Q: What does EAM (force field) give for tetragonal Zr4CoNi (I422, no. 97)?
A: The elastic constant C44 is 51.98 GPa, the Poisson's ratio (Hill average) is 0.368, the longitudinal speed of sound in a polycrystal is 4.855 km/s, the transverse speed of sound in a polycrystal is 2.218 km/s and the elastic Debye temperature is 284.1 K.

Task: estimate the optB88-vdW result for trigonal HfS2 (P-3m1, no. 164) (in the PtS2 lattice).
Answer: elastic constant C44 56.15 GPa and Poisson's ratio (Hill average) 0.274